Calculated properties

Formula	Case	Method	Remark	⁶⁹Ga isotropic hyperfine coupling constant [MHz]	⁶⁹Ga principal hyperfine coupling (smallest in magnitude) [MHz]	Intermediate-magnitude principal component of the gallium-69 hyperfine interaction [MHz]	Largest-magnitude principal component of the gallium-69 hyperfine interaction [MHz]
amorphous InGaZnO4 of low density (4.75 g/cm³)	Ga atom (neighbours O at 1.79, 1.83, 1.89 and 1.94 Å; nearest metal Zn at 2.89 Å; 6.19 Å from the defect) at an O vacancy holding one H (charge 0; as H on metal; the missing O was bonded to 1 Ga and 2 Zn; nearest metals Ga at 1.7 Å, Zn at 2.8 Å, Zn at 2.8 Å, In at 3.0 Å and In at 3.6 Å)	DFT (r2SCAN)	not checked against measurements; a learned potential made the glass; this method's Ga and In couplings were 30 to 70% too small in two measured radicals; the isotropic part lacks core polarization; this form is never the stable one in HSE06	92.8	89.6	90.4	98.5
amorphous Ga-Zn oxide (Ga:Zn = 5:1)	Ga atom (neighbours O at 1.88, 1.92, 2.00, 2.01 and 2.03 Å; nearest metal Ga at 2.85 Å; 4.36 Å from the defect) at an O vacancy with two H 2.3 and 2.4 Å away (charge +1; as H2; the missing O was bonded to 3 Ga; the metals nearest to the vacant site are Ga at 1.7 Å, Ga at 2.6 Å, Ga at 2.8 Å, Ga at 2.9 Å and Ga at 3.4 Å)	LAK on r2SCAN geometries	not checked against measurements; a learned potential made the glass; the isotropic part lacks core polarization; this form is never the stable one in HSE06	73.1	70.3	70.4	78.5